DFT results

| Crystal | Space group | System | Theory | Remark | Result |
|---|---|---|---|---|---|
| α-pentalithium aluminate | - | lithium monovacancy, Wyckoff site 8c, atomic coordinates 0.14, 0.1, 0.39 | r2SCAN with HSE06 band edges | further charges may be stable | emission width at 300 K (electron capture at charge 0) 0.76 eV |
| RhNiSr$_{2}$Ge$_{2}$ | No. 72 | - | r2SCAN+rVV10 | - | calculated layer band gap 0.00 eV |
| AlCoFe (11-20) surface | No. 156 | top layer AlCoFe, then AlCoFe | DFT (r2SCAN) | - | tensile surface stress averaged over directions 1.8 N/m |
| ordered Ga$_{0.5}$Al$_{0.5}$Sb | No. 115 | aluminum-site silicon | DD-RSH-CAM | - | transition level above valence band (+1/0) 1.15 eV; transition level below conduction band (+1/0) 0.01 eV |
| Bi2Te3-type indium(III) telluride (11-26) surface | - | top layer Te, then In and Te | r2SCAN+rVV10 | - | surface energy 0.51 J/m2 |
| Be$_{3}$ZnO$_{4}$ (102) surface | No. 121 | top layer O, then ZnBe$_{3}$O$_{2}$ | DFT (r2SCAN) | - | surface energy 1.27 J/m2 |
| Ge$_{2}$Sb$_{2}$Se$_{5}$ (0001) surface | No. 164 | top layer Se, then Sb | r2SCAN+rVV10 | - | outer atoms move out from slab middle (Se) 0.00 Å |
| Si$_{2}$CN$_{4}$ | No. 41 | tungsten interstitial defect | r2SCAN with HSE06 band edges | further charges may be stable | transition level above valence band (0/-1) 4.06 eV; transition level below conduction band (0/-1) 1.72 eV; transition level above valence band (-1/-3) 5.03 eV; transition level below conduction band (-1/-3) 0.75 eV |
| La$_{2}$O$_{2}$Se (lanthanum oxyselenide) | No. 164 | lanthanum-site magnesium, at the defect's most favorable μ limit | r2SCAN with HSE06 band edges | further charges may be stable | formation energy with Fermi level at valence band top (charge 0) 2.74 eV; formation energy with Fermi level at valence band top (charge -1) 3.30 eV |
| YMoB4 | Pbam | (010) surface, ending in B over B and Y, from the bulk band edges | DFT (r2SCAN) | - | ionization energy 4.40 eV |
| Cu$_{3}$Sr$_{2}$O$_{5}$ | No. 71 | - | DFT (r2SCAN) | - | energy above hull 46 meV/atom; cohesive energy 4.61 eV/atom; density 5.99 g/cm³ |
| PdRb$_{2}$C$_{2}$ (10-10) surface | No. 164 | top layer Rb, then PdC$_{2}$, from the bulk band edges | DFT (r2SCAN) | - | ionization energy 2.16 eV |
| NaHf2(AsO4)3 | R-3c | Al on Hf's site | r2SCAN with HSE06 band edges | further charges may be stable | transition level above valence band (0/-1) 1.68 eV; transition level below conduction band (0/-1) 4.52 eV |
| niobium tin carbide MAX phase (10-10) surface | - | top layer Sn (out of Nb$_{2}$Sn), then 2 Nb (out of Nb$_{2}$Sn) and 2 C | DFT (r2SCAN) | - | outer atoms move out from slab middle (Sn) -0.03 Å |
| rhombohedral indium oxide | - | indium-site zirconium, at the defect's most favorable μ limit | r2SCAN with HSE06 band edges | Its formation energy is below zero at every Fermi level, so either the crystal takes up this defect in bulk, or a competing phase that would limit it isn't listed | formation energy with Fermi level in mid gap -1.54 eV |
| La$_{4}$As$_{2}$O$_{3}$S$_{6}$ (110) surface | No. 45 | top layer S, then As, S and La | DFT (r2SCAN) | - | outer atoms move out from slab middle (S) 0.05 Å |
| ZnSc$_{3}$O (111) surface | No. 221 | top layer Sc$_{3}$Zn, then O | DFT (r2SCAN) | - | work function 3.96 eV |
| Ir$_{2}$Ce (100) surface | No. 227 | top layer 2 Ir, then Ce and, on the other side, top layer Ce, then 2 Ir | DFT (r2SCAN) | - | mean surface energy 1.93 J/m²; mean tensile surface stress averaged over directions 1.8 N/m |
| Bi$_{2}$OSe$_{2}$ (102) surface | No. 129 | top layer Se, then Se and O, from the bulk band edges | r2SCAN+rVV10 | - | electron affinity 4.96 eV |
| NiErSi$_{3}$ (131) surface | No. 65 | top layer NiSi$_{3}$, then 2 Er | DFT (r2SCAN) | - | surface energy 1.44 J/m2 |
| Hf$_{5}$Ge$_{0.75}$Sn$_{2.25}$ | No. 193 | chemically disordered alloy | DFT (r2SCAN) | - | formation energy -0.49 eV/atom |
| Ga$_{4}$Co$_{3}$Fe (001) surface | No. 123 | top layer Fe, then Ga and, on the other side, top layer Ga, then Co, Ga, Co, Ga and Co | DFT (r2SCAN) | - | mean surface energy 2.18 J/m²; mean tensile surface stress averaged over directions 0.6 N/m |
| rhombohedral LaAlO3 | R-3c | Mg on Al's site next to interstitial H | DFT (r2SCAN) | - | binding energy (positive if they attract) (Mg_Al(-1) + H_i(+1) → Mg_Al–H_i(0)) 0.41 eV; binding energy (positive if they attract) (Mg_Al(-1) + H_i(-1) → Mg_Al–H_i(-2)) 0.05 eV |
| La3ZrSb5 | P63/mcm | (10-10) surface, ending in La over Sb | r2SCAN+rVV10 | - | tensile surface stress averaged over directions 0.6 N/m |